{"compound": "VNa4O4", "space_group": "P-1", "method": "r²SCAN+U shifted to the HSE06 gap", "calculated absorption threshold measured from the band-gap energy [eV]": 0.22, "lowest photon energy with direct absorption coefficient α_dir ≥ 10 μm⁻¹ [eV]": 5.57, "linear absorption coefficient (direct transitions, 589 nm) [per μm]": 0.00, "theoretical maximum power conversion efficiency of a 0.5 μm thick solar cell from direct absorption [%]": 10.1}